Computed values

Compound & Space group & Theory & Remark & Bulk over shear modulus & Longitudinal sound speed [km/s] & Transverse sound speed [km/s] & Mean sound speed [km/s] & Debye temperature [K] & Minimum lattice thermal conductivity [W/(m K)] \\
\hline
tetragonal Ir4ZrCa2Ge3 & No. 115 & DFT-r2SCAN & metallic, and in good metals electrons carry most of the heat & 2.61 & 4.57 & 2.30 & 2.58 & 289 & 0.72 \\
orthorhombic RhMg5Y & No. 63 & DFT-r2SCAN & metallic, and in good metals electrons carry most of the heat & 1.96 & 5.15 & 2.84 & 3.16 & 338 & 0.77 \\